compound  symmetry  method  remark  total magnetic moment per atom [μB/atom]
Y2Al2C3  R-3m  r²SCAN  the magnetic order is undecided  0.03
K3Yb2P3O12  Ia-3d  r²SCAN  the magnetic order is undecided  0.00
MgAl2O4  Cmm2  HSE06  -  0.00
InHgAsSe  R3m  r²SCAN+rVV10  -  0.00
Ir5Os4  I4/mmm  r²SCAN  -  0.00
AgMo4B4Sb  I-42m  GGA-PBEsol  -  0.00
Ti2Mn2Sr3BaO12  Pmmm  r²SCAN  -  0.00
ZrLuKO4  P-42_1m  r²SCAN  -  0.00
RuCo2O6  R-3  r²SCAN+rVV10  the magnetic order is undecided  0.00
Al2GaIr4KGe  P4/nmm  r²SCAN+rVV10  -  0.00
Sc6Cs3S10  Pm  r²SCAN+rVV10  -  0.00
VF5  R3c  r²SCAN+rVV10  -  0.00
KCuZrSe3  Cmcm  r²SCAN  -  0.00
Al2S3  P321  vdW-DF3-opt2  -  0.00
Al8BiAg15B8Se32  P-4  r²SCANh  -  0.00
InLa8  I4/mmm  r²SCAN  -  0.03